{"formula": "cubic BAs", "sg": "F-43m", "case": "N migration by the interstitial mechanism, path: the lowest for long-range travel, charge -1", "xc": "hybrid DFT (HSE06)", "remark": "a rival form or path lies close; not checked against measurements", "migration volume (positive if pressure raises the barrier) [Å3]": 1.0, "lowest slope of migration energy vs. tensile biaxial strain in the (001) plane among hop orientations [meV/%]": -32, "dE_m/dε for in-plane biaxial strain, (001) plane (ε > 0 in tension, max. over orientations) [meV/%]": -6, "minimum strain derivative of the migration barrier over orientations, uniaxial stress along [110] (tensile strain positive) [meV/%]": -126, "maximum strain derivative of the migration barrier over orientations, uniaxial stress along [110] (tensile strain positive) [meV/%]": 94}
{"formula": "quartz (silicon(IV) oxide)", "sg": "P3221", "case": "Cr_{i} migration, path: the lowest for long-range travel along one line, charge 0", "xc": "DFT (PBEsol)", "remark": "a rival form or path lies close; not checked against measurements", "migration volume (positive if pressure raises the barrier) [Å3]": -12.8}
{"formula": "alpha-gallium mononitride", "case": "Pd_{i} migration, path: the lowest for long-range travel within one plane, charge +2", "xc": "hybrid DFT (HSE06)", "remark": "a change of spin could lower the barrier; a rival form or path lies close; not checked against measurements", "migration volume (positive if pressure raises the barrier) [Å3]": 3.7}
{"formula": "theta-aluminum(III) oxide", "sg": "C2/m", "case": "Ga_{i} migration, path: the lowest for long-range travel along one line, charge +1", "xc": "DFT (r2SCAN)", "remark": "a rival form or path lies close; not checked against measurements", "migration volume (positive if pressure raises the barrier) [Å3]": -1.5, "∂Em/∂ε_biax in the (001) plane, tensile strain positive [meV/%]": -55, "change in migration barrier per unit tensile strain, uniaxial stress along [100] [meV/%]": 13}